Computed values

formula; symmetry; theory; result
EuSbO₂Br; Cmcm; r2SCAN; "electron density-of-states effective mass 0.91 m₀; N_C (300 K) 2.2e+19 per cm³; ΔE to next CB (same spin) 0.28 eV; energy separation to the opposite-spin conduction band minimum 0.06 eV; splitting between the top valence band and the next same-spin band 0.00 eV; energy offset to the valence-band maximum of the other spin channel 2.91 eV"
Sr₂NbWN₅; Cmc2₁; r2SCAN; "electron density-of-states effective mass 3.2 m₀; N_C (300 K) 1.4e+20 per cm³; energy separation to the next conduction band 0.05 eV; hole effective mass m_h* 2.0 m₀; m*_DOS,h 2.9 m₀; effective DOS N_v (T = 300 K) 1.2e+20 per cm³"